Calculated properties

gaseous PCl2, name: phosphorus dichloride by CCSD(T)//ωB97X-D3(BJ) (remark: not checked against measurements) -> VIE 8.75 eV, adiabatic ionisation energy 8.59 eV, electron affinity at the fixed neutral geometry 1.38 eV, adiabatic electron affinity 1.63 eV, VDE (anion) 1.81 eV
gaseous TeOF, name: fluorooxotellurium by binary-encounter-Bethe (BEB) theory on Hartree-Fock orbitals with an ωB97M-V threshold (remark: not checked against measurements) -> total ionisation cross section σ_ion for 10 eV electrons 0.0394 Å², total ionisation cross section σ_ion for 12 eV electrons 0.318 Å², total ionisation cross section σ_ion for 15 eV electrons 0.835 Å², total ionisation cross section σ_ion for 20 eV electrons 1.95 Å², total ionisation cross section σ_ion for 30 eV electrons 3.85 Å², total ionisation cross section σ_ion for 50 eV electrons 5.56 Å²
L12 Rh₃Sc, r2SCAN lattice parameters and atomic positions by DFT-HSE06 -> vF (Fermi-surface average) 6.71 ×10⁵ m/s
bare W(110), reaction [CH3S]* + HfCl4 → Cl* + [CH3S]HfCl3 at a full inhibitor layer of methanethiol (bound by MeSH → CH3S* + ½ H2; 8.1 per nm²), less one molecule per cell,, 1.48 nm² cell, gas at 10 Pa by transition-state theory on r2SCAN+rVV10 (remark: not checked against measurements; a lower path may exist; the reference layer relaxed to a lower form; with estimated vibrations) -> Arrhenius activation energy referenced to the adsorbed state at 250 °C 1.16 eV, base-10 logarithm of the Arrhenius A factor for reaction from the adsorbed precursor state in s⁻¹ at 250 °C 11.3, log10 of the rate constant from the adsorbed state in s⁻¹ at 250 °C 0.1, log10 of the fraction of impinging molecules that react at 250 °C -13.3
SiI₄ on the Mo/Si-terminated (110) surface of tetragonal MoSi₂ by rev-vdW-DF2 -> adsorption zero-point energy difference, adsorbed minus free state 0 eV, net adsorbate charge (Bader partitioning of the electron density) -0.63 e, work function change upon adsorption at one adsorbate per 1.25 nm² 0.59 eV, wavenumber of the stiffest harmonic adsorbate mode 312 cm-1
rutile TiO2, (100) film strained 50% of the way to the lattice of RuO2, space group Pnn2, the ideal rutile cell's axes, single domain at 0 K and fixed strain by DFT (LDA) (remark: the same calculation in r2SCAN+rVV10 missed its lab check; functionals disagree on how polar it is; the cell is polar, so this may be a frozen ferroelectric's response; undoped rutile TiO2 comes out much too soft) -> large-signal εr (E ⊥ film plane, ±1 MV/cm) 258, through-thickness polarization induced by a 1 MV/cm field 22.77 μC cm⁻², energy density ∫E dP on charging to 1 MV/cm along the surface normal 9.89 J/cm³
gaseous Al(NH3), name: amminealuminium by PBE0-D3(BJ)//ωB97X-D3(BJ) (remark: not checked against measurements; a structure keeps a stray imaginary mode) -> VIE 5.04 eV, adiabatic ionisation energy 5.07 eV, electron affinity (adiabatic, anion in loosely held pieces) 0.17 eV
amorphous HfO₂ surface with an OH density of 6.7 nm⁻², reaction O-[C4H12NSi]* + Hf(MeCp)2Me(OMe) → O-Hf(MeCp)2(OMe)* + [C4H12NSi]Me (Hf(MeCp)2Me(OMe) = methoxo(methyl)bis(methylcyclopentadienyl)hafnium) at a full inhibitor layer of bis(dimethylamino)dimethylsilane (bound by SiMe2(NMe2)2 + H* → SiC4H12N* + C2H7N; 1.7 per nm²), less one molecule per cell,, cell footprint 1.19 nm², gas pressure set to 10 Pa by transition-state theory on r2SCAN+rVV10 (remark: not checked against measurements; an unconfirmed saddle; one patch of a glass that a learned potential made; other bonds change too; with estimated vibrations) -> base-10 logarithm of the Arrhenius A factor for reaction from the adsorbed precursor state in s⁻¹ at 250 °C 9.8, log10 of the rate constant from the adsorbed state in s⁻¹ at 250 °C -18.7
a-InGaZnO₄ (cooling rate 270 K/ps), Zn atom (neighbours O at 1.93, 1.97, 1.98 and 2.04 Å; nearest metal Ga at 2.88 Å), quenched structure 5, no defects by r2SCAN ΔSCF (remark: not checked against measurements; a learned potential made the glass) -> Zn 2p BE shift vs. mean Zn BE of the defect-free film 0.55 eV
junction of amorphous HfO₂ and amorphous SiO₂ between TiN(001) slabs with its oxygen content raised by 1.7 atoms per square nanometer, added N atom (bonded to 1 Ti at 1.88 Å and 2 Hf at 2.10 to 2.12 Å; 2.1 Å into the amorphous HfO2 from the electrode's outer plane) at interstitial N (2.1 Å into the amorphous HfO2 from the electrode's outer plane) in a stack by LAK ΔSCF on r2SCAN geometries (remark: atoms' shifts narrowly missed their lab check; one small model of the interface; includes a wider rearrangement of the stack) -> N 1s XPS peak position in binding energy (EF = 0, calibrated to one measured peak) 395.90 eV, N 1s core-level shift (CLS) referenced to the mean binding energy within the electrode in the absence of the defect -1.21 eV
gas-phase reaction SrMe2 → SrMe + Me by PBE0-D3(BJ) (remark: not checked against measurements) -> bond strength as the dissociation enthalpy at T = 298 K 183.3 kJ/mol, entropy change of the reaction at 298 K and 1 bar 111 J/(mol K)
TiI₃(ads) → TiI₂(ads) + I(ads) on TiSi(210) (Si termination, b < c < a setting) by rev-vdW-DF2 -> Ti-I bond length in the transition state (breaking bond) 4.61 Å, imaginary frequency of the transition state (magnitude, rigid slab) 11 cm-1, net atomic Bader charges summed over the adsorbate in the transition state -0.35 e, ΔE_ZPE‡ for the forward reaction -0.01 eV